DFT results

According to DFT-r2SCAN, Sr6Pd2Zn (P-31m, trigonal) has a wavelength at the reflectance minimum of 400 nm and a reflectance at the dip of 30 %.

According to DFT-r2SCAN, SrZnAl (Pnma, orthorhombic) has an unscreened Drude plasma frequency ħω_p of 3.52 eV, a smallest eigenvalue of the unscreened plasma frequency tensor of 2.74 eV, a lowest plasmon energy of 11.48 eV, a −Re(ε)/Im(ε) at a wavelength of 633 nm of 0.05, an opaque-surface solar absorptance α_sol of 42 % and a fraction of daylight transmitted by a 10-nm-thick film of 21 %.